First-principles data

Formula & Symmetry & System & Theory & Remark & Result \\
\hline
bare α-Al2O3(0001) & - & reaction Al* + 3 HCl(g) + 2 PMe3(g) → Al vacancy holding 3 H + AlCl3(PMe3)2(g) at a top Al atom (originally bonded to 3 O), 1.37 nm² cell & HSE06-D3(BJ)//r2SCAN+rVV10 & not checked against measurements & ΔE$_{rxn}$ per atom removed (overall reaction) -3.83 eV \\
cubic Hf$_3$Au$_2$Al & Fd-3m & relaxed using the r2SCAN functional & r2SCAN with spin–orbit coupling + Boltzmann transport with a constant relaxation time & the same calculation in r2SCAN missed its lab check on Hall coefficients for a constant mean free path & ordinary R$_H$ (295 K, B → 0) 5.30 ×10⁻¹⁰ m³/C \\